Formula & Symmetry & System & Functional & Remark & F–Si stretching force constant for the nearest Si atom [eV/Å²] & F–Ge stretching force constant for the nearest Ge atom [eV/Å²] & k_stretch(F–Ge) for the 2nd closest Ge atom to F [eV/Å²] & k_stretch(F–Si) for the 2nd closest Si atom to F [eV/Å²] & F–Ge bond-stretching force constant k (3rd closest Ge atom) [eV/Å²] & F–Si bond-stretching force constant k (3rd closest Si atom) [eV/Å²] \\
\hline
zinc-blende GeSi & F-43m & interstitial F, ordered model, charge +1 & r2SCAN meta-GGA & rough, as an atom is too loosely held to be harmonic; its structure depends on the supercell's size & 13.9 & 3.3 & 1.4 & 1.1 & 1.0 & 1.0 \\